PBEsol predicts that CdMnSeTe (Cm) (+1.5% uniaxial strain along [100]) has an a-axis lattice constant of 7.509 angstrom, a b-axis lattice constant of 4.321 angstrom, a length of lattice vector c of 7.532 angstrom, a theoretical density of 5.402 g/cm³, an avg. NN distance r_NN of 2.559 angstrom and a min. Cd–1NN distance of 2.650 angstrom.
PBE+D3(BJ) predicts that Ag2PNS4 (Cm) has an a-axis lattice constant of 9.355 angstrom, a b-axis lattice constant of 3.487 angstrom, a length of lattice vector c of 9.152 angstrom, a theoretical density of 4.339 g/cm³, an avg. NN distance r_NN of 2.031 angstrom and a β (conventional cell) of 94.32 degrees.
r2SCAN gives AuAg7InSn (Pm) (+1.6% uniaxial strain along [001]) an a-axis lattice constant of 5.085 angstrom, a b-axis lattice constant of 3.121 angstrom, a length of lattice vector c of 12.05 angstrom, a theoretical density of 10.36 g/cm³, an avg. NN distance r_NN of 2.891 angstrom and a min. In–1NN distance of 2.964 angstrom.
PBE predicts that CdZnSe2 (R-3m) has an a-axis lattice constant of 3.919 angstrom, a length of lattice vector c of 19.37 angstrom, a theoretical density of 6.492 g/cm³ and an avg. NN distance r_NN of 2.743 angstrom.